Computed values

| Compound | Space group | System | Theory | Remark | Result |
|---|---|---|---|---|---|
| Mg3Al2O6 | R3m | - | GAM | doubtful: it includes the strain energy of another functional's geometry | ΔEf -2.2 eV/atom |
| L12 CrPd3 | Pm-3m | -1.5% uniaxial strain along [001], other dimensions held | r²SCAN | - | mean NN distance 2.733 Å; shortest Pd–neighbor distance in the first coordination shell 2.733 Å; distance from palladium to the furthest atom in its first coordination sphere 2.753 Å |
| Al₂S₂IBr | Cm | +1.2% shear strain between [010] and [100] | HSE06+D3 | - | calculated bandgap energy 2.8 eV |
| Cs₂TiF₄Cl₂ | C2/m | at 1 GPa | HISS | - | minimum optical phonon frequency ω_min at the Γ point (imaginary modes negative) -25.23 cm^-1 |
| NaLi₃TiS₄ | P-43m | - | HSE06 | - | calculated smallest valence-to-conduction band gap at the same k-point 3.976 eV |
| ScNiAl₂ | P4/mmm | - | vdW-DF-C09 | - | mean density of states in a window of roughly ±0.4 eV centred on EF 0.677 states/eV per atom |
| ZrHgTe2 | R-3m | on the lattice of ZrHgSe2 | r²SCAN | - | mean density of states in a window of roughly ±0.2 eV centred on EF 0.246 states/eV per atom; Fermi velocity averaged over the Fermi surface 5.704 10⁵ m/s |
| CaCu₂Sn | P4/mmm | on the lattice of CaPd2Sn | r²SCAN | - | ρλ figure of merit for basal-plane transport 11.61 10⁻¹⁶ Ω m²; (ρλ)_c 6.258 10⁻¹⁶ Ω m² |
| Ni7Al | I4/mmm | -1.5% biaxial strain in the (100) plane | PBEsol+DMFT | - | max. long-lived d moment (PM state) 0.276 Bohr magnetons; maximum short-time (τ = 0) d-shell moment 1.039 Bohr magnetons; quasiparticle mass enhancement 1.936 |
| Li₂H₆PtO₆ | P-3 | -0.75% biaxial strain in the (0001) plane | r2SCAN+D3(BJ) | - | minimum optical phonon frequency ω_min at the Γ point (imaginary modes negative) 186.1 cm^-1 |
| Ga₇P₂As₂Sb₃ | I-4m2 | - | PET-MAD-S 1.6 (machine-learned potential) | - | B0 60 GPa |
| Ba6NaCd2In3 | Immm | +2% biaxial strain in the (010) plane, other dimensions held | PBEsol | without LO-TO splitting | top zone-centre optical mode 124 cm^-1 |
| Zn6S3SeTe2 | P3m1 | - | HSE06 | - | electron effective mass m* 0.16 mₑ |
| BaTa2S6 | P-31m | - | LDA | - | V/N 24 Å³/atom |
| Cu₄Zr₂Se₃S₃ | Cm | -3% biaxial strain in the (001) plane | PET-MAD-S 1.6 (machine-learned potential) | - | energy relative to the unstrained structure 12.65 meV per atom; average in-plane stress (σxx + σyy)/2 (tensile > 0) -3.473 GPa |
| RaCaPd₂O₆ | P3m1 | - | LDA | - | electron effective mass m* 2.57 mₑ |